Compound & Symmetry & Case & Functional & Remark & Result \\
\hline
a 6-layer stack of WSe2 in AbA BcB CaC AbA BcB CaC stacking & - & sites lettered from the bottom, anions in capitals & r2SCAN+rVV10 & not checked against measurements & contribution of layer 5 from the bottom to the conduction band minimum 3 %; contribution of layer 6 from the bottom to the conduction band minimum 0.00 % \\
3C-silicon carbide & #216 & Be$_{C}$, q = +4, off-site relaxation to a geometry resembling Be_i + neighboring vacancy & hybrid DFT (HSE06) & from a small supercell, whose images affect the defect strongly & Be–C distance for the 3 nearest C atoms among the neighbors of Be and of its initial site 1.82 Å; k$_{stretch}$(Be–C) for the 3 nearest C neighbouring Be or its starting site 5.0 eV/Å²; Be–Si distance for the 3 nearest Si atoms among the neighbors of Be and of its initial site 2.29 Å; k$_{stretch}$(Be–Si) for the 3 nearest Si neighbouring Be or its starting site 5.1 eV/Å²; d(Be–Si) for the 4th–6th nearest Si atoms among those neighbouring Be or its original site 2.33 Å; longitudinal spring constant between beryllium and its 4th through 6th nearest silicon atoms among the neighbors of its relaxed and initial positions 3.7 eV/Å² \\
the reaction CH3C(CH2)N* → CH3CN* + CH2* on Cu(111) & - & - & optB88-vdW//rev-vdW-DF2 & not checked against measurements & Δ$_{r}$E for separately adsorbed species 1.06 eV \\
α-Al$_{2}$O$_{3}$ (0001), clean surface & - & top Al atom (originally bonded to 3 O) carrying 3 Cl and 1 CO (the surface has 3 H on its O atoms), 1.37 nm² supercell & r2SCAN+rVV10 & a state may be metastable & Bader atomic charge of Al 2.53 e; Q$_{Bader}$(ligands, total) -2.54 e; outward displacement of the Al atom 2.16 Å; shortest surface bond of the Al atom 1.83 Å; number of bonds anchoring the aluminum atom to the surface that remain 2 \\
gaseous AlH2(iPr) & - & name: dihydrido(isopropyl)aluminium & r2SCAN-D4//ωB97X-D3(BJ) & this method's mean absolute error is over its lab check's limit & first vertical ionization energy 9.03 eV \\
a-Si$_{3}$N$_{4}$ slab terminated by NH$_{2}$ (4.3 nm⁻²) and NH (4.3 nm⁻²) & - & reaction [C4H7O2]* + Hf(NMe2)4 → NMe2* + [C4H7O2]Hf(NMe2)3 (Hf(NMe2)4 = tetrakis(dimethylamido)hafnium) at a full inhibitor layer of butanoic acid (bound by nPrCOOH + NH2* → C4H7O2* + NH3; 4.3 per nm²), less one molecule per cell,, supercell area 1.16 nm², p$_{gas}$ = 10 Pa & transition-state theory on HSE06-D3(BJ)//r2SCAN+rVV10 & not checked against measurements; a higher saddle may lie on the way; its edge-sharing tetrahedra may be unusually reactive; one patch of a glass that a learned potential made; the slab has a lower form; with estimated vibrations & log10 of the forward rate constant from the adsorbed state (s⁻¹) at 250 °C -21.3 \\
polar o-phase (Pca21) ZrO$_{2}$ (111) film with 8 layers of metal ions and vacuum on both sides & - & polar axis ∥ c, adsorbate-free & one-shot HSE06 on r2SCAN+rVV10 orbitals and geometries & not checked against measurements; the k-mesh can miss a band edge & ionization energy (IE) of the surface toward which the polarization points 5.36 eV; ionization energy of the negative polar surface 7.91 eV; electron affinity (EA) on the face with positive polarisation charge 2.38 eV; electron affinity χ of the negatively poled surface 4.93 eV; calculated E$_{g}$ (counting any surface states) 3.0 eV \\
C15 CaPt2 & Fd-3m & r2SCAN structure & r2SCAN with spin–orbit coupling + Boltzmann transport with a constant mean free path & the same calculation in r2SCAN missed its lab check; the mean Hall coefficient's sign depends on the scattering that is assumed & ordinary low-field Hall coefficient R$_{H}$ at 295 K (negative for electrons) -1.44 ×10⁻¹⁰ m³/C \\
gaseous tetraethyltin (SnEt4) & - & C atom (bonded to 2 H, C and Sn; one of 4 alike), isolated molecule & PBEsol ΔSCF on r2SCAN+rVV10 geometries & - & carbon 1s ionisation energy referred to the vacuum level and calibrated against one measured line 289.58 eV; ΔBE(C 1s) vs. gas-phase CH$_{4}$ (reference C bonded to 4 H) -1.26 eV \\
gaseous WF4(OH) & - & name: tetrafluoro(hydroxo)tungsten & binary-encounter-Bethe (BEB) theory on Hartree-Fock orbitals with an ωB97M-V threshold & not checked against measurements; Hartree-Fock's electronic state may differ from DFT's & electron-impact ionization rate constant (Maxwellian EEDF, T$_{e}$ = 2 eV) 5.9e-17 m³/s; electron-impact ionization rate constant (Maxwellian EEDF, T$_{e}$ = 3 eV) 5.1e-16 m³/s; electron-impact ionization rate constant (Maxwellian EEDF, T$_{e}$ = 5 eV) 4.5e-15 m³/s; electron-impact ionization rate constant (Maxwellian EEDF, T$_{e}$ = 10 eV) 3.4e-14 m³/s \\
amorphous In$_{2}$O$_{3}$ & - & In atom (bonded to 5 O; to 6 O without the defect; 3.51 Å from the defect) at an O vacancy holding one H (charge +1; as H on metal; the missing O was bonded to 4 In; nearest metals In at 1.8 Å, In at 2.6 Å, In at 2.6 Å, In at 3.6 Å and In at 3.6 Å) & DFT (r2SCAN) & such values missed their lab check, which had only other elements; a learned potential made the glass; includes a lasting rearrangement of the glass & C_Q(¹¹⁵In) 133 MHz; η$_{Q}$ 0.70 \\
otherwise unpassivated Si(001)-(2×1) & - & reaction SiHCl* → SiH* + Cl* (decomposition of an adsorbed fragment; the group's Cl moves to a surface Si atom that is two bonds from its site) bridging the two atoms of one dimer (Si and Si), 2.36 nm² supercell & r2SCAN+rVV10 & this method missed its lab check on barriers & reaction barrier 0.75 eV; activation energy for the back reaction 0.71 eV \\